Computed values

NaCl3 (Pnma) / HSE06 hybrid DFT / calculated band gap: 3.96 eV
KOsO3 (R-3) / r2SCAN meta-GGA / highest magnetic moment on any atom: 1.15 Bohr magnetons / volume magnetization μ0M: 0.00 T